First-principles data

* OsSbSe (#14): r²SCAN+rVV10 D_calc 10.84 g/cm^3, formation energy with respect to competing phases -71 meV/atom, cohesive energy (E_coh) 4.94 eV atom⁻¹ [observed: density = 10.89 g/cm³ (arsenopyrite type, 298 K, X-ray density)]
* SrLaTiO4 (#129): r²SCAN atomic volume 13.8 Å3/atom
* IrTe2I (#29): r²SCAN+rVV10 formation enthalpy -0.35 eV atom⁻¹
* CsRbSn2O3 (#166): r²SCAN+rVV10 calculated VBM–CBM gap 1.26 eV